Computed values

GeI$_{3}$ [R$\bar{3}$], pressurized to 8 GPa by r²SCAN+D3(BJ) => computed smallest valence-to-conduction band gap at the same k-point 1.827 eV
RbAgSiCl6 [P312] by DFT-LDA => lowest Γ-point phonon frequency excluding acoustic modes (imaginary reported as negative) -35.22 1/cm
Ba2Si3O8 [P21] by PBEsol+D3(BJ) => average electron effective mass 0.44 mₑ
BiCa$_{2}$OPSr$_{2}$ [I4mm] by SevenNet-0+D3(BJ) (machine-learned potential) (remark: without LO-TO splitting) => maximum zone-center phonon frequency (no LO-TO splitting) 267 1/cm
Br$_{2}$NbO [C2/m] by r²SCAN+D3(BJ) => formation energy -1.92 eV per atom
MoTaV$_{4}$ [Cmmm] by DFT (PBEsol) => lowest Γ-point phonon frequency excluding acoustic modes (imaginary reported as negative) 137.9 1/cm
OSe [Ama2] by DFT-LDA => average electron effective mass 0.27 mₑ
GeO$_{6}$PbSe [P312] by DFT (PBEsol) => direction-averaged hole mass m$_{h}$ (harmonic mean) 0.598 mₑ, Voigt–Reuss–Hill shear modulus 55.16 GPa, aggregate Young's modulus Y (VRH) 143.4 GPa, C11 255.5 GPa, C12 111.1 GPa
Cs3SbF6 [R3] by MS-PBEl (remark: doubtful: it includes the strain energy of another functional's geometry) => formation energy -2.51 eV per atom
ZrIr6Al [P4/mmm] by r2SCAN meta-GGA => mass density 17.85 g/cm³, average nearest-neighbor distance 2.711 Å, unit cell dimension a 3.920 Å, cell parameter along the c axis 7.698 Å, average nearest-neighbor distance at the 12-coordinate Ir site 2.755 Å
Pd2AuTl [P42/mmc] by DFT-LDA (remark: doubtful: it includes the strain energy of another functional's geometry) => formation energy -0.13 eV per atom
Ge$_{4}$Ti$_{2}$Y [Immm] by DFT (PBEsol) => volume 18.0 Å3/atom
InCo5S8 [C2/m] by PBEsol+DMFT => maximum long-time d-shell magnetic moment in the paramagnetic phase 0.146 μ_B, maximum equal-time d-shell moment 1.338 μ_B, quasiparticle mass enhancement 1.224
3R-NbS$_{2}$, pressurized to 4 GPa by DFT-LDA => volume 16.9 Å3/atom
Au$_{2}$Ni$_{7}$ [P$\bar{3}$1m] by GAM => N(E) within ~0.2 eV of E$_{F}$ 1.923 states/eV per atom, spin polarization near the Fermi level -83.29 %, maximum site-projected spin moment 0.737 μ_B
Ta2PdS6 [C2/m], +1% biaxial strain in the (100) plane by rVV10 => N(E) within ~0.2 eV of E$_{F}$ 0.106 states/eV per atom, E(ε) − E(0) 1.345 meV atom⁻¹, average in-plane normal stress (+ tensile, − compressive) 1.152 GPa
AgWZr$_{2}$ [P4/mmm] by DFT-LDA => volume 18.5 Å3/atom
marcasite FeS$_{2}$, uniaxially strained by +1.2% along [010] by PET-OMAD-S+D3(BJ) (machine-learned potential) => E(ε) − E(0) 2.321 meV atom⁻¹, stress along the uniaxial loading direction (positive for tension) 4.840 GPa
CrMn$_{8}$Ta$_{6}$V [I4/mmm] by PET-OMat-S (machine-learned potential) => C44 79.70 GPa, isotropic Poisson ratio (VRH) 0.288, longitudinal wave velocity of the polycrystalline aggregate 5.242 km/s, speed of sound (shear waves, polycrystal) 2.860 km/s, Debye temperature from elastic wave velocities 397.0 K
AgAuGeO$_{2}$ [C2/c] by mBJ => computed smallest valence-to-conduction band gap at the same k-point 1.822 eV
L12 Al$_{3}$Pu, +3% isotropic strain within the (001) plane by HSE06 hybrid DFT (remark: doubtful: the result may have an error that comes from the set-up or the analysis) => maximum site-projected spin moment 5.085 μ_B
CGaTaZr [P3m1] by vdW-DF-cx => N(E) within ~0.4 eV of E$_{F}$ 0.330 states/eV per atom
AlIn$_{4}$NSb$_{4}$ [R3m] by r2SCAN meta-GGA => formation energy 0.09 eV per atom
HfZrVS6 [R3] by rVV10 => volume 21.2 Å3/atom
ZnAsP [C2] by DFT (PBEsol) => average nearest-neighbor distance at the 7-coordinate Zn site 2.847 Å
BaSrCa2Se8 [P422] by PBEsol+D3 (remark: doubtful: it includes the strain energy of another functional's geometry) => formation energy -1.42 eV per atom
EuMgAl3 [I-4m2] by HSE06 hybrid DFT => lowest Γ-point phonon frequency excluding acoustic modes (imaginary reported as negative) 102.4 1/cm
Au$_{5}$Ga$_{3}$ [P4/mmm] by r²SCAN+SOC (remark: doubtful: it includes the strain energy of another functional's geometry) => formation energy -0.09 eV per atom
PtSn$_{2}$Te$_{6}$ [P$\bar{3}$m1] by DFT-LDA => N(E) within ~0.2 eV of E$_{F}$ 0.422 states/eV per atom
AgMgScSe$_{3}$ [Cm] by PET-OMat-S+D3(BJ) (machine-learned potential) => formation energy -1.00 eV per atom
Co$_{10}$Mn$_{8}$NiPd [I4/mmm], pressurized to 7.5 GPa by DFT (PBEsol) => ΔV/V -3.252 %
Co$_{5}$Nb$_{3}$Ti$_{2}$ [P4/mmm], lattice parameters set to Ti$_{2}$Nb$_{3}$Ru$_{5}$ values by r2SCAN meta-GGA => N(E) within ~0.2 eV of E$_{F}$ 0.611 states/eV per atom, spin polarization near the Fermi level 62.71 %, Voigt–Reuss–Hill shear modulus 66.59 GPa, aggregate Young's modulus Y (VRH) 170.3 GPa, C11 217.4 GPa, C12 74.71 GPa